Calculated properties

[LAK on r2SCAN geometries] amorphous In-Ga-Zn-O (In:Ga:Zn = 5:1:6), Zn atom (neighbours O at 1.93, 1.94 and 2.05 Å; H at 1.66 Å; nearest metal Zn at 2.92 Å; 1.66 Å from the defect) at interstitial H (charge -1; as H on metal; nearest metals Zn at 1.7 Å, In at 2.0 Å, In at 2.6 Å, Zn at 3.0 Å and Ga at 3.1 Å) (remark: such values missed their lab check; a learned potential made the glass; usually not the lowest form at this charge): QCC C_Q for Zn-67 = 9.2 MHz, asymmetry parameter η of the electric field gradient tensor = 0.52
[r²SCAN] low-density a-InGaZnO4 (ρ = 4.75 g/cm³), Zn atom (bonded to 4 O; 3.75 Å from the defect) at an O vacancy (charge +2; the missing O was bonded to 1 In, 1 Ga and 1 Zn; nearest metals In at 2.4 Å, Zn at 2.5 Å, Ga at 3.0 Å, Ga at 3.4 Å and Zn at 3.8 Å) (remark: such values missed their lab check; a learned potential made the glass; includes a lasting rearrangement of the glass): QCC C_Q for Zn-67 = 20.0 MHz, asymmetry parameter η of the electric field gradient tensor = 0.60